According to LDA, Mn at the Σ13 (431)[-111] symmetric tilt grain boundary in bcc Mo (substituting for Mo, 3.95 solute atoms per nm²) (remark: the functionals differ on the solute's moment) has a Mn solute magnetic moment of 0.86 Bohr magnetons.